Calculated properties

Mo4P7O24 (space group P-1)
functional: r2SCAN+U
volume: 13.5 Å³ per atom